1. Fe–Zr pair (neutral atoms, isolated), head-on approach along the lowest potential curve found, at the stated c.m. energy: scalar-relativistic PBE0 (remark: not checked against measurements) distance of closest approach r_0 at E = 1000 eV 0.590 angstrom, distance of closest approach r_0 at E = 3000 eV 0.4099 angstrom